Within HSE06 on r²SCAN geometries, R3m-phase InGaZnO4 doped on the In site at Te/(Te + In) = 11.1 at.% (1.4×10²¹ Te atoms/cm³) (Ga and Zn on separate crystal planes, periodically arranged neutral dopants, cell fixed to the undoped r2SCAN one, site point group m, spin-orbit interaction omitted) (remark: not checked against measurements; another form is close in energy, and other methods may prefer it) is found to have a conduction band edge shift ΔE_c on doping (lowest split level) of -2.121 eV, an unfolded spectral weight of the lowest component of the split conduction band minimum of 19 %, an E(2nd-lowest split CBM level, doped) − E_CBM(undoped) of 0.153 eV and a spectral weight of the second-lowest sublevel of the split CBM of 77 %. P3̅m1 HfS2 with Ta at 1.7×10²¹ cm⁻³ on 11.1% of Hf sites (neutral dopants periodically arranged in the layered bulk, cell fixed to the undoped r2SCAN+rVV10 one, spin-orbit interaction omitted) was studied in LAK on r²SCAN+rVV10 geometries (remark: not checked against measurements), where its energy change from undoped to doped crystal for the lowest majority-spin sublevel of the conduction band minimum equals -0.361 eV, its spectral weight of the lowest majority-spin level of the split conduction band minimum equals 74 %, its shift of the second-lowest majority-spin component of the split CBM relative to the undoped CBM equals 0.399 eV and its spectral weight of the second-lowest component of the split conduction band edge, spin majority equals 22 %. Within LAK on r²SCAN+rVV10 geometries, 2H-MoTe2 (P63/mmc) with 6.25% of the Te atoms replaced by N (1.6×10²¹ cm⁻³) (neutral dopants periodically arranged in the layered bulk, cell fixed to the undoped r2SCAN+rVV10 one, spin-orbit interaction omitted) (remark: not checked against measurements) is found to have a conduction band edge shift ΔE_c on doping (lowest split level) of 0.145 eV, an unfolded spectral weight of the lowest component of the split conduction band minimum of 59 %, an E(2nd-lowest split CBM level, doped) − E_CBM(undoped) of 0.332 eV and a spectral weight of the second-lowest sublevel of the split CBM of 8 %. Within r²SCAN, α-Ga2O3 (R-3c) with Sb/(Sb+Ga) = 6.25% (2.6×10²¹ cm⁻³) (without spin-orbit coupling, periodic arrangement of neutral dopant atoms, undoped bulk r2SCAN cell dimensions) (remark: not checked against measurements; the conduction band edge is ill-defined) is found to have a conduction band edge shift ΔE_c on doping (lowest split level) of -1.353 eV, an unfolded spectral weight of the lowest component of the split conduction band minimum of 48 %, an E(2nd-lowest split CBM level, doped) − E_CBM(undoped) of 0.772 eV and a spectral weight of the second-lowest sublevel of the split CBM of 50 %. Within TASK on r²SCAN+rVV10 geometries, HfS2 (P-3m1) with Br on 1.04% of the S sites (3.1×10²⁰ cm⁻³) (bulk layered crystal, periodic array of neutral dopants, at the undoped r2SCAN+rVV10 lattice, no spin-orbit coupling) (remark: not checked against measurements) is found to have a conduction band edge shift ΔE_c on doping (lowest split level) of -0.068 eV, an unfolded spectral weight of the lowest component of the split conduction band minimum of 23 %, an E(2nd-lowest split CBM level, doped) − E_CBM(undoped) of -0.021 eV, a spectral weight of the second-lowest sublevel of the split CBM of 58 %, a dopant-induced energy shift of the third-lowest level arising from conduction-band-edge splitting of 0.093 eV and a spectral weight of the third-lowest split conduction-band-edge level of 18 %. N-doped diamond (Fd-3m) with [N] = 5.5×10²¹ cm⁻³ (3.12 at.% on C sites) (ordered neutral dopants, r2SCAN lattice parameters of the pristine host, site symmetry 3m, spin-orbit coupling neglected) was studied in r²SCAN (remark: not checked against measurements), where its dopant-induced shift of the lowest split conduction-band-edge level in the minority spin channel equals -0.444 eV, its minority-spin CB edge spectral weight in the lowest split component equals 69 %, its ΔE on doping, 2nd-lowest split CBM level (minority spin) equals 0.428 eV and its CBM spectral weight in the second lowest of its split levels (minority spin) equals 20 %. c-SrTiO3:W (Pm-3m) with W_Ti on 6.25% of Ti sites, 1.0×10²¹ cm⁻³ (without spin-orbit coupling, periodic arrangement of neutral dopant atoms, undoped bulk r2SCAN cell dimensions) was studied in r²SCAN (remark: not checked against measurements), where its conduction band edge shift ΔE_c on doping (lowest split level) equals -0.045 eV, its unfolded spectral weight of the lowest component of the split conduction band minimum equals 82 %, its E(2nd-lowest split CBM level, doped) − E_CBM(undoped) equals 0.202 eV and its spectral weight of the second-lowest sublevel of the split CBM equals 16 %. the F-43m phase of BAs with Mg-for-B substitution at 3.12% of the B positions (doping level 1.1×10²¹ cm⁻³) (without spin-orbit coupling, periodic arrangement of neutral dopant atoms, undoped bulk r2SCAN cell dimensions) was studied in LAK on r²SCAN geometries (remark: not checked against measurements), where its conduction band edge shift ΔE_c on doping (lowest split level) equals 0.064 eV, its unfolded spectral weight of the lowest component of the split conduction band minimum equals 87 %, its E(2nd-lowest split CBM level, doped) − E_CBM(undoped) equals 0.124 eV and its spectral weight of the second-lowest sublevel of the split CBM equals 8 %. Within r²SCAN, bulk InSb (F-43m) in which 3.12% of the antimony sites are occupied by oxygen (impurity density 4.5×10²⁰ cm⁻³) (ordered doping with neutral centers, lattice parameters constrained to undoped r2SCAN+rVV10 values, excluding spin-orbit coupling) (remark: not checked against measurements; its carriers are neither clearly free nor bound; the conduction band edge is ill-defined) is found to have a conduction band edge shift ΔE_c on doping (lowest split level) of -0.788 eV, an unfolded spectral weight of the lowest component of the split conduction band minimum of 47 %, an E(2nd-lowest split CBM level, doped) − E_CBM(undoped) of 0.424 eV, a spectral weight of the second-lowest sublevel of the split CBM of 40 %, a dopant-induced energy shift of the third-lowest level arising from conduction-band-edge splitting of 1.363 eV and a spectral weight of the third-lowest split conduction-band-edge level of 8 %. ZnTe (F-43m) with Br on 3.12% of the Te sites (5.6×10²⁰ cm⁻³) (periodic array of neutral dopants, at the undoped r2SCAN+rVV10 lattice, no spin-orbit coupling) was studied in TASK on r²SCAN geometries (remark: not checked against measurements), where its conduction band edge shift ΔE_c on doping (lowest split level) equals -0.247 eV, its unfolded spectral weight of the lowest component of the split conduction band minimum equals 66 %, its E(2nd-lowest split CBM level, doped) − E_CBM(undoped) equals 0.107 eV and its spectral weight of the second-lowest sublevel of the split CBM equals 30 %. Within r²SCAN, ZnSe (F-43m) with In on 3.12% of the Zn sites (6.9×10²⁰ cm⁻³) (periodic array of neutral dopants, at the undoped r2SCAN lattice, no spin-orbit coupling) (remark: not checked against measurements; its carriers are neither clearly free nor bound; the conduction band edge is ill-defined) is found to have an energy change from undoped to doped crystal for the lowest majority-spin sublevel of the conduction band minimum of -0.187 eV, a spectral weight of the lowest majority-spin level of the split conduction band minimum of 85 %, a shift of the second-lowest majority-spin component of the split CBM relative to the undoped CBM of 0.523 eV and a spectral weight of the second-lowest component of the split conduction band edge, spin majority of 14 %. Te-doped InAlP2 (P4̅m2), 3.12% Te_P, 6.8×10²⁰ cm⁻³ (non-SOC calculation, ordered alloy host at its undoped r2SCAN lattice constants, periodic neutral impurity array) was studied in HSE06 on r²SCAN geometries (remark: not checked against measurements), where its conduction band edge shift ΔE_c on doping (lowest split level) equals -0.228 eV, its unfolded spectral weight of the lowest component of the split conduction band minimum equals 44 %, its E(2nd-lowest split CBM level, doped) − E_CBM(undoped) equals 0.017 eV and its spectral weight of the second-lowest sublevel of the split CBM equals 50 %. MgZnO2 (Pmc21) with Ge on 3.12% of the Mg sites (6.6×10²⁰ cm⁻³) (ordered alloy, periodic array of neutral dopants, at the undoped r2SCAN lattice, no spin-orbit coupling) was studied in TASK on r²SCAN geometries (remark: not checked against measurements), where its conduction band edge shift ΔE_c on doping (lowest split level) equals -2.237 eV, its unfolded spectral weight of the lowest component of the split conduction band minimum equals 8 %, its E(2nd-lowest split CBM level, doped) − E_CBM(undoped) equals 0.149 eV and its spectral weight of the second-lowest sublevel of the split CBM equals 89 %. Within LAK on r²SCAN geometries, BAs (F-43m) with C on 1.56% of the B sites (5.7×10²⁰ cm⁻³) (periodic array of neutral dopants, at the undoped r2SCAN lattice, no spin-orbit coupling) (remark: not checked against measurements; its carriers are neither clearly free nor bound) is found to have a conduction band edge shift ΔE_c on doping (lowest split level) of -0.121 eV, an unfolded spectral weight of the lowest component of the split conduction band minimum of 61 %, an E(2nd-lowest split CBM level, doped) − E_CBM(undoped) of -0.004 eV, a spectral weight of the second-lowest sublevel of the split CBM of 29 %, a dopant-induced energy shift of the third-lowest level arising from conduction-band-edge splitting of 0.483 eV and a spectral weight of the third-lowest split conduction-band-edge level of 9 %. the F-43m phase of BAs with O-for-As substitution at 6.25% of the As positions (doping level 2.3×10²¹ cm⁻³) (non-SOC calculation, ordered array of charge-neutral dopants, local symmetry C_2v, undoped lattice constants from r2SCAN) was studied in LAK on r²SCAN geometries (remark: not checked against measurements; the conduction band edge is ill-defined), where its dopant-induced shift of the lowest split conduction-band-edge level in the minority spin channel equals -0.335 eV, its minority-spin CB edge spectral weight in the lowest split component equals 40 %, its ΔE on doping, 2nd-lowest split CBM level (minority spin) equals 0.404 eV, its CBM spectral weight in the second lowest of its split levels (minority spin) equals 10 %, its change on doping of the energy of the third-lowest level split off the conduction band edge, minority-spin channel equals 0.619 eV and its SW of the third-lowest conduction-band-edge sublevel, minority spin equals 39 %. BP (F-43m) with Be on 3.12% of the B sites (1.3×10²¹ cm⁻³) (periodic array of neutral dopants, at the undoped r2SCAN lattice, no spin-orbit coupling) was studied in TASK on r²SCAN geometries (remark: not checked against measurements), where its conduction band edge shift ΔE_c on doping (lowest split level) equals 0.085 eV, its unfolded spectral weight of the lowest component of the split conduction band minimum equals 88 %, its E(2nd-lowest split CBM level, doped) − E_CBM(undoped) equals 0.232 eV and its spectral weight of the second-lowest sublevel of the split CBM equals 10 %. 3C-SiC (F-43m) with O on 1.56% of the Si sites (7.6×10²⁰ cm⁻³) (periodic array of neutral dopants, at the undoped r2SCAN lattice, site symmetry mm2, no spin-orbit coupling) was studied in LAK on r²SCAN geometries (remark: not checked against measurements), where its energy change from undoped to doped crystal for the lowest majority-spin sublevel of the conduction band minimum equals 0.069 eV, its spectral weight of the lowest majority-spin level of the split conduction band minimum equals 65 %, its shift of the second-lowest majority-spin component of the split CBM relative to the undoped CBM equals 0.143 eV and its spectral weight of the second-lowest component of the split conduction band edge, spin majority equals 30 %. Within r²SCAN on r²SCAN+rVV10 geometries, HfS2 (P-3m1) with P on 2.08% of the S sites (6.2×10²⁰ cm⁻³) (bulk layered crystal, periodic array of neutral dopants, at the undoped r2SCAN+rVV10 lattice, no spin-orbit coupling) (remark: not checked against measurements) is found to have a dopant-induced shift of the lowest split conduction-band-edge level in the minority spin channel of 0.001 eV, a minority-spin CB edge spectral weight in the lowest split component of 87 %, a ΔE on doping, 2nd-lowest split CBM level (minority spin) of 0.184 eV and a CBM spectral weight in the second lowest of its split levels (minority spin) of 8 %. Within TASK on r²SCAN geometries, Zn2SnO4 (P4122) with Sb on 6.25% of the Zn sites (1.5×10²¹ cm⁻³) (periodic array of neutral dopants, site beside 4 O, at the undoped r2SCAN lattice, site symmetry 2, no spin-orbit coupling) (remark: not checked against measurements) is found to have a conduction band edge shift ΔE_c on doping (lowest split level) of -2.125 eV, an unfolded spectral weight of the lowest component of the split conduction band minimum of 28 %, an E(2nd-lowest split CBM level, doped) − E_CBM(undoped) of 0.392 eV and a spectral weight of the second-lowest sublevel of the split CBM of 69 %. the F-43m phase of BAs with Be-for-B substitution at 3.12% of the B positions (doping level 1.1×10²¹ cm⁻³) (without spin-orbit coupling, periodic arrangement of neutral dopant atoms, undoped bulk r2SCAN cell dimensions) was studied in TASK on r²SCAN geometries (remark: not checked against measurements), where its conduction band edge shift ΔE_c on doping (lowest split level) equals 0.078 eV, its unfolded spectral weight of the lowest component of the split conduction band minimum equals 87 %, its E(2nd-lowest split CBM level, doped) − E_CBM(undoped) equals 0.130 eV and its spectral weight of the second-lowest sublevel of the split CBM equals 11 %. Within LAK on r²SCAN geometries, Zn-substituted 3C-SiC (F-43m) at a doping level of 1.5×10²¹ atoms/cm³ (3.12% of C lattice positions) (without spin-orbit coupling, periodic arrangement of neutral dopant atoms, undoped bulk r2SCAN cell dimensions) (remark: not checked against measurements) is found to have a dopant-induced shift of the lowest split conduction-band-edge level in the minority spin channel of -0.096 eV, a minority-spin CB edge spectral weight in the lowest split component of 30 %, a ΔE on doping, 2nd-lowest split CBM level (minority spin) of 0.173 eV and a CBM spectral weight in the second lowest of its split levels (minority spin) of 65 %. the F-43m phase of BP with Ge-for-B substitution at 6.25% of the B positions (doping level 2.7×10²¹ cm⁻³) (without spin-orbit coupling, periodic arrangement of neutral dopant atoms, undoped bulk r2SCAN cell dimensions) was studied in TASK on r²SCAN geometries (remark: not checked against measurements), where its conduction band edge shift ΔE_c on doping (lowest split level) equals -0.248 eV, its unfolded spectral weight of the lowest component of the split conduction band minimum equals 91 %, its E(2nd-lowest split CBM level, doped) − E_CBM(undoped) equals 0.567 eV and its spectral weight of the second-lowest sublevel of the split CBM equals 7 %. Within HSE06 on r²SCAN geometries, the F-43m phase of BP with O-for-P substitution at 3.12% of the P positions (doping level 1.3×10²¹ cm⁻³) (ordered neutral dopants, r2SCAN lattice parameters of the pristine host, site symmetry 3m, spin-orbit coupling neglected) (remark: not checked against measurements) is found to have a dopant-induced shift of the lowest split conduction-band-edge level in the minority spin channel of -0.118 eV, a minority-spin CB edge spectral weight in the lowest split component of 51 %, a ΔE on doping, 2nd-lowest split CBM level (minority spin) of 0.193 eV, a CBM spectral weight in the second lowest of its split levels (minority spin) of 33 %, a change on doping of the energy of the third-lowest level split off the conduction band edge, minority-spin channel of 0.549 eV and a SW of the third-lowest conduction-band-edge sublevel, minority spin of 13 %. 4H-SiC (P63mc) with Pb on 2.78% of the C sites (1.3×10²¹ cm⁻³) (periodic array of neutral dopants, site beside 4 Si (hexagonal), at the undoped r2SCAN lattice, site symmetry 3m, no spin-orbit coupling) was studied in HSE06 on r²SCAN geometries (remark: not checked against measurements; another form is close in energy, and other methods may prefer it), where its conduction band edge shift ΔE_c on doping (lowest split level) equals -0.091 eV, its unfolded spectral weight of the lowest component of the split conduction band minimum equals 76 %, its E(2nd-lowest split CBM level, doped) − E_CBM(undoped) equals 0.079 eV and its spectral weight of the second-lowest sublevel of the split CBM equals 14 %.